Calculated properties

Li2TaNbO6 (space group R3) by LDA -> hole mass (harmonic mean over directions) 4.292 m_e
anhydrous magnesium chloride (space group P4_2/mnm) by PBE+D3 -> hole mass (harmonic mean over directions) 1.515 m_e
WMoS2Se2 (space group Pm), -1.5% biaxial strain in the (001) plane by GFN1-xTB (tight binding) (remark: doubtful: it relaxed to a cell whose proportions differ from the given one's by over 8%) -> hole mass (harmonic mean over directions) 0.965 m_e, energy relative to the unstrained cell 5.005 meV/atom, mean in-plane stress, positive in tension -3.069 GPa
Mg2SSe (space group R3m) by PBEsol -> hole mass (harmonic mean over directions) 0.639 m_e
Ge4SSe3 (space group Pm) by GLLB-SC -> hole mass (harmonic mean over directions) 0.578 m_e
Al2SbAs (space group P-4m2) by LDA -> hole mass (harmonic mean over directions) 0.196 m_e, shear modulus (Hill average) 34.96 GPa, Young's modulus (Hill average) 88.95 GPa, elastic constant C11 118.8 GPa, elastic constant C12 27.59 GPa
θ-aluminum(III) oxide (space group C2/m), -2% biaxial strain in the (001) plane by PBE -> hole mass (harmonic mean over directions) 4.517 m_e, energy relative to the unstrained cell 9.668 meV/atom, mean in-plane stress, positive in tension -7.662 GPa
Al2Ga3InN6 (space group Cm), -1% biaxial strain in the (001) plane by r2SCAN (remark: doubtful) -> hole mass (harmonic mean over directions) 0.659 m_e
ZnMgSrN2 (space group P2/c) by PBE -> hole mass (harmonic mean over directions) 0.361 m_e
Li5PO (space group F-43m) by r2SCAN -> hole mass (harmonic mean over directions) 0.443 m_e
Ba2OBr2 (space group Cmmm) by PBE (remark: doubtful) -> hole mass (harmonic mean over directions) 2.012 m_e
AlGa3O6 (space group Cm), -3.6% uniaxial strain along [010] by PBE (remark: doubtful) -> hole mass (harmonic mean over directions) 3.735 m_e
Na4SSe (space group P4/mmm), +2% biaxial strain in the (001) plane by PBEsol -> hole mass (harmonic mean over directions) 0.821 m_e, energy relative to the unstrained cell 2.461 meV/atom, mean in-plane stress, positive in tension 1.103 GPa
α-trilithium hexahydroaluminate, +3% uniaxial strain along [0001] by MS2 -> hole mass (harmonic mean over directions) 1.054 m_e
Sn2BiKO6 (space group Amm2) by r²SCAN+rVV10 -> hole mass (harmonic mean over directions) 1.614 m_e
diarsenic pentaselenide (space group Fdd2) by PBE+D3(BJ) (remark: doubtful) -> hole mass (harmonic mean over directions) 0.893 m_e
K2La2Sn3O10 (space group I4/mmm) by PBE -> hole mass (harmonic mean over directions) 2.654 m_e
InScN2 (space group R-3m) by rev-vdW-DF2 -> hole mass (harmonic mean over directions) 0.419 m_e
aluminium antimonide (space group F-43m), +2.4% biaxial strain in the (111) plane by PBE+D3(BJ) -> hole mass (harmonic mean over directions) 0.165 m_e, energy relative to the unstrained cell 12.21 meV/atom, mean in-plane stress, positive in tension 2.655 GPa; vs measured: unstrained AlSb (F-43m): hole mass 0.4 m_e
Ti2LaKO6 (space group P4/mmm), +2% biaxial strain in the (001) plane by LDA (remark: doubtful) -> hole mass (harmonic mean over directions) 1.171 m_e
SiGeO4 (space group P1), at 2 GPa by SCAN (remark: doubtful) -> hole mass (harmonic mean over directions) 3.230 m_e
Pb2TiSnO6 (space group P4/mmm) by mBJ (remark: doubtful) -> hole mass (harmonic mean over directions) 0.609 m_e
AlB5N6 (space group Amm2), at 4.5 GPa by GFN1-xTB (tight binding) (remark: doubtful) -> hole mass (harmonic mean over directions) 1.797 m_e
SnMgGe2O4 (space group I4mm) by LDA -> hole mass (harmonic mean over directions) 0.865 m_e
Ga3InTe4 (space group P3m1) by LDA (remark: doubtful: the gap is so narrow that the bands may be inverted) -> hole mass (harmonic mean over directions) 0.096 m_e
WNbCsO6 (space group Imma), +3% biaxial strain in the (100) plane by LDA -> hole mass (harmonic mean over directions) 1.572 m_e
Al5Sb4As (space group I-4) by PBE -> hole mass (harmonic mean over directions) 0.175 m_e
hafnium germanate (space group P-42_1m) by PBEsol -> hole mass (harmonic mean over directions) 1.873 m_e, shear modulus (Hill average) 115.7 GPa, Young's modulus (Hill average) 296.0 GPa, elastic constant C11 288.8 GPa, elastic constant C12 181.4 GPa, elastic constant C13 155.8 GPa
ZrHfGe2O8 (space group P422) by PBEsol (remark: doubtful) -> hole mass (harmonic mean over directions) 3.089 m_e
ZnCdF4, isolated sheet by PBEsol+D3(BJ) (remark: doubtful) -> hole mass (harmonic mean over directions) 2.190 m_e
TiZrBa2O6 (space group Amm2), -1% uniaxial strain along [100] by LDA -> hole mass (harmonic mean over directions) 1.360 m_e
cadmium selenochromite spinel by PBE -> hole mass (harmonic mean over directions) 3.667 m_e, shear modulus (Hill average) 25.14 GPa, Young's modulus (Hill average) 66.97 GPa, elastic constant C11 88.92 GPa, elastic constant C12 55.04 GPa, elastic constant C44 32.76 GPa